Calculated properties

With SevenNet-l3i5 (machine-learned potential), we obtain for Sc2GaN3 (I4/mmm, no. 139) a formation energy of -1.30 eV per atom.